Computed values

Ir₃Y electrode on a-HfO₂ by r²SCAN (remark: a learned potential made the glass) -> vacuum work function of the separated metal slab 3.116 eV, unrelaxed work of adhesion 3.347 J m⁻²
R-3m MgB9N(10-11) on I4/mmm BaO2(110) by r2SCAN+rVV10 -> ideal work of separation 1.54 J m⁻², minimum atom–atom distance between film and substrate 1.46 Å, interfacial dipole energy 2.80 eV